Calculations on the band of the O-H stretch of OH bonded to Zr (the highest in wavenumber of 3 such; one mode per cell) at the reacting site before the step Zr-O-H* + Hf(NMe2)4 → Zr-O-Hf(NMe2)3* + HNMe2 (earlier: ZrCl4 binds at O-H and loses Cl as HCl, then H2O replaces the grafted group's Cl with OH, releasing HCl (three times)) on alpha-cristobalite SiO$_2$ (101) surface carrying 4.9 × 10¹⁴ single silanols/cm² (A$_{cell}$ = 1.6 nm²) with rev-vdW-DF2 (remark: not checked against measurements) yield an out-of-plane IR intensity per cell of 120 km/mol.